Computed values

At the BEEF-vdW level, cubic intermetallic CuSn2(111) surface [Fm-3m] (11.1 Å thick layer) (remark: doubtful) shows a near-Fermi-level density of states (DOS, window half-width ≈ 0.2 eV) of 0.524 states/eV per atom. According to TASK, the (100) surface of tetragonal yttrium bismuth selenide (YBiSe) [P4/nmm] (10.6 Å thick layer) (remark: doubtful) has a near-Fermi-level density of states (DOS, window half-width ≈ 0.2 eV) of 0.185 states/eV per atom. According to GGA-PBEsol, V3Mo4 [I4/mmm] has a near-Fermi-level density of states (DOS, window half-width ≈ 0.2 eV) of 0.582 states/eV per atom, a Hill shear modulus of 89.15 GPa, an E_VRH of 238.9 GPa, an elastic tensor component C11 of 438.2 GPa, an elastic tensor component C12 of 148.0 GPa and an elastic tensor component C13 of 158.2 GPa. According to GGA-PBEsol, the (010) surface of orthorhombic ytterbium nickel carbide (YbNiC2) [Amm2] (4.5 Å thick layer) (remark: 4f levels left out) has a near-Fermi-level density of states (DOS, window half-width ≈ 0.2 eV) of 3.150 states/eV per atom and a maximum spin magnetic moment on a single atom of 0.000 μ_B. At the SCAN+rVV10 level, tetragonal intermetallic TiNbV(110) surface [P4/nmm] (8.9 Å thick layer) shows a near-Fermi-level density of states (DOS, window half-width ≈ 0.2 eV) of 1.412 states/eV per atom. At the r²SCAN level, the (11-20) surface of Co3Pd2Ni3 [R3m] (3.8 Å film) shows a near-Fermi-level density of states (DOS, window half-width ≈ 0.2 eV) of 0.879 states/eV per atom and a maximum spin magnetic moment on a single atom of 2.193 μ_B. According to r2SCAN+SOC, tetragonal intermetallic AgCu(100) surface [P4/nmm] (4.3 Å thick layer) has a near-Fermi-level density of states (DOS, window half-width ≈ 0.2 eV) of 0.251 states/eV per atom. According to r²SCAN, MgSc2Sn2 [P4/mbm] has a near-Fermi-level density of states (DOS, window half-width ≈ 0.2 eV) of 0.374 states/eV per atom. At the r²SCAN level, the (100) surface of BaRh2GeP [I4mm] (8.0 Å film) shows a near-Fermi-level density of states (DOS, window half-width ≈ 0.2 eV) of 0.445 states/eV per atom. At the r2SCAN+SOC level, the (10-10) surface of hexagonal titanium niobium carbide (TiNb2C) [P63/mmc] (8.0 Å thick layer) shows a near-Fermi-level density of states (DOS, window half-width ≈ 0.2 eV) of 1.122 states/eV per atom. According to HSE12s, trigonal intermetallic Ru2RhAl3(10-10) surface [P-3m1] (18.2 Å thick layer) has a near-Fermi-level density of states (DOS, window half-width ≈ 0.2 eV) of 0.278 states/eV per atom. According to HSE, tetragonal intermetallic MoIr3Al2(110) surface [P4/mmm] (6.1 Å thick layer) has a near-Fermi-level density of states (DOS, window half-width ≈ 0.2 eV) of 0.453 states/eV per atom. At the r2SCAN+rVV10 level, the (100) surface of Ba2CuO3 [Immm] (7.5 Å film) shows a near-Fermi-level density of states (DOS, window half-width ≈ 0.2 eV) of 0.240 states/eV per atom. According to HSE, hexagonal intermetallic Sc3IrGa2Al3(10-10) surface [P-62m] (23.0 Å thick layer) has a near-Fermi-level density of states (DOS, window half-width ≈ 0.2 eV) of 0.312 states/eV per atom. According to HSE, rhombohedral intermetallic BaCa2Mg2In2(11-20) surface [R-3m] (5.1 Å thick layer) has a near-Fermi-level density of states (DOS, window half-width ≈ 0.2 eV) of 0.858 states/eV per atom. According to GGA-PBEsol, tetragonal intermetallic TaNbWMo(110) surface [P4mm] (6.8 Å thick layer) has a near-Fermi-level density of states (DOS, window half-width ≈ 0.2 eV) of 1.046 states/eV per atom. At the r²SCAN level, the (110) surface of Ir3InAl2 [P4/mmm] (8.4 Å film) shows a near-Fermi-level density of states (DOS, window half-width ≈ 0.2 eV) of 0.543 states/eV per atom. According to HSE, the (11-20) surface of rhombohedral nickel silver fluoride (NiAgF2) [R-3m] (8.7 Å thick layer) (remark: doubtful) has a near-Fermi-level density of states (DOS, window half-width ≈ 0.2 eV) of 0.245 states/eV per atom and a degree of spin polarisation around EF of -72.62 %. According to HSE, the (100) surface of Zr2InAl [I4/mmm] (6.5 Å film) has a near-Fermi-level density of states (DOS, window half-width ≈ 0.2 eV) of 0.729 states/eV per atom. According to HSE, MgMo2Si2 [P4/mbm] has a near-Fermi-level density of states (DOS, window half-width ≈ 0.2 eV) of 0.061 states/eV per atom. According to optB88-vdW, a (001) film of ZrTi3Nb3 (about 15 Å thick (on the ordered crystal's own axes), with Hf for the outermost Zr) has a near-Fermi-level density of states (DOS, window half-width ≈ 0.2 eV) of 1.504 states/eV per atom. At the GGA-PBEsol level, rhombohedral intermetallic Ag3Cu2Al2 [R3m] shows a near-Fermi-level density of states (DOS, window half-width ≈ 0.2 eV) of 0.290 states/eV per atom. At the LDA+SOC level, a thin (001)-oriented layer of intermetallic YbPdZn (~8 Å thick, outermost Yb replaced by Ce) (remark: doubtful) shows a near-Fermi-level density of states (DOS, window half-width ≈ 0.2 eV) of 2.218 states/eV per atom. At the r2SCAN+SOC level, Zr4NbZn5 [P4/mmm] shows a near-Fermi-level density of states (DOS, window half-width ≈ 0.2 eV) of 0.469 states/eV per atom.